Simulation summary

formula; space group; system; method; remark; result
C; Fd-3m; Mg on C's site next to Sn on C's site, charge +1, spin 1/2, about Cs symmetry, nucleus: C with 3 C at 1.50 to 1.52 Å and 1 Sn at 1.99 Å, with the most spin, mean of 2 alike; DD-PBE0 on HSE06 geometries; -; "carbon-13 contact hyperfine coupling 29.4 MHz; b(¹³C) (where A∥ = a + 2b) 20.6 MHz; net spin within the atom's Voronoi cell 0.167 electrons"
4H-carborundum; -; carbon–magnesium complex (C(Si)–Mg(Si)), 4H polytype, charge 0, spin 1, on the hexagonal site of Si and the quasi-cubic site of Si, about C1 symmetry, nucleus: C with 3 Si at 1.82 to 1.83 Å and 1 Mg at 2.09 Å, 3.12 Å from the atom with the most spin; r²SCAN on HSE06 geometries; "the ground state is unsure; in a test radical the isotropic part was over 25% off the all-electron value"; "carbon-13 contact hyperfine coupling 11.5 MHz; b(¹³C) (where A∥ = a + 2b) 8.08 MHz"